| Formula | System | Theory | Remark | Result |
|---|---|---|---|---|
| Ir(111), with a quarter layer of O in fcc hollows (2×2) | Ru atom (in C14H17Ru; bonded to 10 C) of the adsorbed product of the step Ru(EtCp)2 → C14H17Ru* + H* (Ru(EtCp)2 dissociates at a C-H bond of an ethyl's CH3), coverage 0.98 per nm² | r2SCAN ΔSCF on r2SCAN+rVV10 geometries | its lab check passed, but had no case like this; its calibration, in a metal, may not carry over; the product may have lower forms; less sure for a transition metal in a compound | core-level Ru 3d5/2 binding energy (from the Fermi level, calibrated to one measured line) 279.80 eV |
| OH-terminated amorphous HfO₂ (6.7 OH nm⁻²) | reaction [C6H13S]* + HfCp(NMe2)3 → NMe2* + [C6H13S]Hf(C5H5)(NMe2)2 (HfCp(NMe2)3 = (cyclopentadienyl)tris(dimethylamido)hafnium) at a full inhibitor layer of hexanethiol (bound by HexSH + OH* → C6H13S* + H2O; 4.2 per nm²), supercell area of 1.19 nm² | optB88-vdW//r2SCAN+rVV10 | not checked against measurements; one patch of a glass that a learned potential made; other bonds change too; the separated products may be too high | reaction energy (from the separated reactants to the separated products) 1.17 eV |
| low-density non-crystalline InGaZnO₄ (mass density 4.75 g/cm³) | O atom (bonded to 1 In, 1 Ga and 1 Zn at 1.80 to 2.10 Å), undefected host, quenched structure no. 6 | LAK on r2SCAN geometries | such values missed their lab check; a learned potential made the glass | quadrupole coupling C_Q of ¹⁷O -4.05 MHz |
| (101) surface of α-cristobalite SiO₂ bearing 2.4 trimethylsiloxy and 2.4 OH groups per square nanometer | C atom (bonded to 3 H and Al; one of 3 alike) of intact adsorbed AlMe3, coverage = 0.61/nm2 | r2SCAN on r2SCAN+rVV10 geometries | one of several forms of this termination | Bader charge of C (ground state) -0.71 e; Bader charge of C (with the core hole, counting its charge) -1.35 e; adsorbate's gain of Bader electrons with the core hole (which overstates the charge transfer) 0.09; range of the initial-state C 1s shifts over the like atoms (highest less lowest) 0.40 eV |
| a-InGaZnO (In:Ga:Zn = 4:1:1) | In atom (bonded to 6 O; 3.44 Å from the defect) at interstitial H (charge -1; as a hydroxyl; nearest metals Zn at 2.3 Å, Ga at 2.5 Å, In at 2.5 Å, Zn at 2.7 Å and Ga at 2.8 Å) | r2SCAN | such values missed their lab check, which had only other elements; a learned potential made the glass; it may ionize in a larger cell; metals trap two of the electrons, and in HSE06 such forms are almost never as stable as charge +1; the sign means little, as η is near 1 | quadrupole coupling C_Q of ¹¹⁵In -212 MHz; field-gradient asymmetry η 0.99 |
| pair of neutral Zn and Se atoms in vacuum | lowest electronic state found, relative to the separated-atom limit | scalar-relativistic ωB97M-V | not checked against measurements | interaction energy (0.25 Å apart) 10372.4 eV; interaction energy (0.3 Å apart) 6835.8 eV; interaction energy (0.35 Å apart) 4506.6 eV; interaction energy (0.4 Å apart) 3097.2 eV; interaction energy (0.45 Å apart) 2220.8 eV; interaction energy (0.5 Å apart) 1622.1 eV |
| a stack of HfO2/nitrided SiO2 on Si(001) | interface 2, the first interface of SiO2 with HfO2 | HSE06 | one small model of the interface; this method missed its lab check | valence band offset (VBM of amorphous SiO2 less that of amorphous HfO2) -0.31 eV; conduction band offset (CBM of amorphous HfO2 less that of amorphous SiO2) -1.60 eV |
| gaseous MoEt⁻ | quintet, anion of: ethylmolybdenum | r2SCAN-D4//ωB97X-D3(BJ) | the singlet is spin-contaminated, so the true gap may differ much | electronic energy of the singlet relative to the quintet 0.59 eV |